Simulation summary

## CoRu₃Ag₆Cu₆ intermetallic [Pm]
r²SCAN results
remark: doubtful
mixing enthalpy with respect to R-3m Co₂Ag₃Cu₃ and R-3m Ru₂Ag₃Cu₃: -11.18 meV/atom